Computed values

Calculations on K2Li2PbO4 in C2/m, monoclinic with HSE12 yield a calculated band gap of 3.49 eV.
Calculations on neutral V_{Ti} (next to 6 N) in Ti2W4CN5 in P3m1, trigonal (supercell of 48 atoms) with HSE06 yield a density of states within about 0.4 eV of the Fermi level of 0.327 states/eV per atom.
Calculations on Ge_{As} (site 3 of 3) in La2Rh3NiAs4 in P-4m2, tetragonal (12.5% Ge-doped) with PBEsol+DMFT yield a largest lasting moment of a d shell in the paramagnet of 0.123 μB and a largest instantaneous moment of a d shell of 1.188 μB.
Calculations on Zr3PdZn2 in P4/mmm, tetragonal with PET-OMat-S (machine-learned potential) yield a volume of 18.7 Å³/atom.
Calculations on RuFeP4 in P2/m with LDA (remark: doubtful: the gap is so narrow that the bands may be inverted) yield a hole mass (harmonic mean over directions) of 0.606 m_e.
With DD-r2SCANH, we obtain for Ag2CdO4 in I4_1/a, tetragonal a calculated band gap of 1.95 eV.
With PBEsol, we obtain for Mg2La2Sb2N in I4/mmm, tetragonal an elastic constant C33 of 142.8 GPa, an elastic constant C44 of 24.68 GPa, a Poisson's ratio (Hill average) of 0.248, a longitudinal speed of sound in a polycrystal of 4.472 km/s, a transverse speed of sound in a polycrystal of 2.588 km/s and an elastic Debye temperature of 299.0 K.
With HSE06, we obtain for neutral V_{Zn} (site 3 of 3) in Mg4CdZn3O8 in Pm, monoclinic (supercell of 32 atoms) a calculated widest gap near the Fermi level of 1.412 eV, a calculated gap between filled and empty levels of 1.061 eV, a net spin moment of the cell of 2 μB and a largest spin moment on one atom of 0.558 μB.
Measurements on Cu2SnS3 (phase not stated) find a longitudinal speed of sound of 4.95 km/s (298 K, ultrasonic) and a Debye temperature of 218 K. Calculations on Cu2SnS3 in Cmc21 with PET-MAD-S 1.6 (machine-learned potential) yield a shear modulus (Hill average) of 27.02 GPa, a Young's modulus (Hill average) of 72.02 GPa, a Poisson's ratio (Hill average) of 0.333, a longitudinal speed of sound in a polycrystal of 4.775 km/s, a transverse speed of sound in a polycrystal of 2.390 km/s and an elastic Debye temperature of 294.0 K.
With r2SCAN+SOC, we obtain for Pd_{Pt} in Ti2Pt3Cu3 in R32, rhombohedral (on 1 of 12 sublattice sites) a density of states within about 0.4 eV of the Fermi level of 0.392 states/eV per atom.
With HSE06, we obtain for Ra4Mg4SbP3H4 in P3m1, trigonal a density of 5.338 g/cm³, a mean distance to the nearest neighbour of 2.282 Å, a lattice constant a of 9.074 Å, a lattice constant c of 5.322 Å, a mean distance from P to its 3 nearest neighbours of 2.606 Å and a mean distance from Sb to its 3 nearest neighbours of 2.814 Å.
With LDA, we obtain for the (11-20) LiSbO3 surface in R-3c, rhombohedral (film 10.4 angstroms in thickness) an electron affinity of 6.42 eV.
Calculations on P_{B} in cubic BAs (on 1 of 27 sublattice sites) with r2SCAN yield a lattice constant a of 4.810 Å, a mean distance from the doped site to its 4 nearest neighbours of 2.322 Å and a change in volume per atom of 1.676 %.
Calculations on the (001) NiWO4 surface in P2_1/c, monoclinic (film 5.0 angstroms in thickness) with PBEsol+U yield an electron affinity of 4.43 eV.
With PBEsol, we obtain for Rb2VF5 in Immm, orthorhombic a net moment of 0.25 μB/atom.
With PET-MAD-S 1.6 (machine-learned potential), we obtain for the (001) TaPd2 surface in I4/mmm, tetragonal (film 4.2 angstroms in thickness) a surface energy of 2.04 J/m2.